DFT results

| compound | case | theory | remark | result |
|---|---|---|---|---|
| low-density non-crystalline InGaZnO4 (mass density 5.53 g/cm³) | O atom (bonded to 2 In and 2 Zn; 2.95 Å from the defect) at interstitial H (charge -1; as H on metal; nearest metals In at 1.9 Å, In at 2.0 Å, In at 3.6 Å, In at 3.7 Å and In at 3.7 Å) | LAK on r2SCAN geometries | such values missed their lab check; a learned potential made the glass; usually not the lowest form at this charge | quadrupole coupling C_Q of ¹⁷O 2.68 MHz |
| cleavage of fluorine from surface-bound SiFI3, with SiI3 and F both staying adsorbed, on CoSi2(111) terminated by silicon | - | harmonic transition-state theory on r2SCAN+rVV10//rev-vdW-DF2 | the same calculation in rev-vdW-DF2 missed its lab check on barriers; a lower path, on which other bonds change too, may exist; only an estimate, as no saddle converged; further bonds break past the saddle | log10 of the forward rate constant in s⁻¹ (200 °C) -1.1; log10 of the forward rate constant in s⁻¹ (300 °C) 1.3; log10 of the forward rate constant in s⁻¹ (400 °C) 3.0; log10 of the backward rate constant in s⁻¹ (300 °C, per site at unit coverages) -7.1; log10 of the reaction probability per collision from the gas (300 °C) -10.7 |
| CrB-type NbB | (001) single crystal, in-plane transport perpendicular to [100], fully diffuse surface scattering (p = 0) | r2SCAN + a Boltzmann size-effect model | not checked against measurements; its bulk resistivity comes from a calculation that missed its lab check | square-wire resistivity at 295 K (5 nm wide) 32.1 μΩ cm; square-wire resistivity at 295 K (10 nm wide) 20.5 μΩ cm; square-wire resistivity at 295 K (20 nm wide) 14.6 μΩ cm |
| fluorine incorporated in place of oxygen in an amorphous oxide of In, Ga and Zn in the atomic ratio 1:4:1 | in place of an O atom that had two Ga neighbors at 1.83 and 1.87 Å and one In neighbor at 2.25 Å | DD-PBE0 | a learned potential made the glass; not checked against measurements; one site in one model | transition level below conduction band (+1/-1) -0.17 eV |
| gas-phase dissociative ionization e⁻ + MoCpF2 → MoF2 + Cp⁺ + 2 e⁻ | - | r2SCAN-D4//ωB97X-D3(BJ) | not checked against measurements; a ground state's spin is unsure | thermochemical threshold energy at 0 K 11.65 eV |
| gas-phase dissociative ionization e⁻ + GeMe(OMe)3 → Ge(OMe)3⁺ + CH3 + 2 e⁻ | - | ωB97M-V//ωB97X-D3(BJ) | not checked against measurements | thermochemical threshold energy at 0 K 10.54 eV |
| amorphous oxide of Ga and Zn in the atomic ratio 1:5 | O atom (bonded to 1 Ga and 3 Zn at 1.88 to 2.28 Å), undefected host, quenched structure no. 1 | LAK on r2SCAN geometries | such values missed their lab check; a learned potential made the glass | quadrupole coupling C_Q of ¹⁷O 3.21 MHz |
| nitrogen incorporated in place of oxygen in an amorphous oxide of In, Ga and Zn in the atomic ratio 2:1:2 | - | DFT-HSE06 | a learned potential made the glass; not checked against measurements, and a related check on crystals missed | standard deviation over sites of the transition level (+1/-1) 0.25 eV; standard deviation over sites of the transition level above valence band (+1/-1) 0.28 eV |
| Ru + Pt system (two neutral atoms in free space) | for the lowest-energy unrestricted determinant found | scalar-relativistic Hartree-Fock | unlike r2SCAN's | net number of unpaired spins (0.7 Å apart) 4; net number of unpaired spins (0.8 Å apart) 4; net number of unpaired spins (0.9 Å apart) 4; net number of unpaired spins (1.6 Å apart) 4 |
| polar orthorhombic (Pca21) HfO2 with Y on 6.25% of the cation sites and Ta on 6.25% of the cation sites | (001) film at -2% biaxial strain, one quasi-random Hf28Y2Ta2O64 cell, single domain, axis 1 the long one and 3 along the polarization as counted from fluorite | DFT-r2SCAN | not checked against measurements | elastic constant C44 98 GPa; elastic constant C55 103 GPa; elastic constant C66 152 GPa |
| amorphous SiO2 film surface with an areal OH density of 4.1/nm² | reaction Al(iBu)3 → AlC8H18* + C4H9* (Al(iBu)3 = triisobutylaluminium), A = 1.45 nm² per cell | optB88-vdW//r2SCAN+rVV10 | r2SCAN+rVV10 missed its lab check on barriers; one patch of a glass that a learned potential made; the slab has a lower form | activation barrier (from the adsorbed state) 1.23 eV; transition-state energy (relative to the separated reactants) -0.44 eV |
| reaction W((CH3)3CN)2(N(CH3)2)2* → W(CH3C(CH2)(CH3)N)((CH3)3CN)(N(CH3)2)2* + H* on W(110) | - | rev-vdW-DF2 | this method puts whole depositions too far uphill | reaction energy (each species adsorbed separately) -0.68 eV |
| an isolated pair of neutral H and Fe atoms | lowest electronic state found, classical scattering by the repulsive part of the potential, by centre-of-mass energy | scalar-relativistic ωB97M-V | not checked against measurements | momentum-transfer cross section (at 100 eV) 0.745 Å²; momentum-transfer cross section (at 300 eV) 0.348 Å²; momentum-transfer cross section (at 1000 eV) 0.121 Å²; momentum-transfer cross section (at 3000 eV) 0.0347 Å² |
| 4H-SiC | interstitial Si, 4H polytype, charge -1, spin 1/2, about C1 symmetry, nucleus: Si with 4 C at 1.79 to 1.89 Å, 2.82 Å from the atom with the most spin | DD-PBE0 on HSE06 geometries | this charge is never the stable one; the isotropic part lacks core polarization | isotropic ²⁹Si hyperfine coupling a -18.2 MHz; axial ²⁹Si hyperfine coupling b (A∥ = a + 2b) -1.91 MHz |
| transformation of H2O2 plus Si2H6 into H2O plus SiH2(OH)(SiH3) under aqueous conditions | non-ionized species at 1 mol·L⁻¹ in pure water, solvent not modeled explicitly | DLPNO-CCSD(T)/CBS//B3LYP-D4 plus ωB97M-V/SMD solvation | checked against only a few measurements | Gibbs energy of reaction at 25 °C -417.8 kJ/mol |
| the gas-phase reaction MgCl(OH) → MgCl + OH | - | a collision-limit estimate on ωB97M(2)//PBE0-D3(BJ) | not checked against measurements | log10 of an upper bound on the high-pressure rate constant in s⁻¹ (200 °C) -31.6; log10 of an upper bound on the high-pressure rate constant in s⁻¹ (300 °C) -23.1; log10 of an upper bound on the high-pressure rate constant in s⁻¹ (400 °C) -17.2 |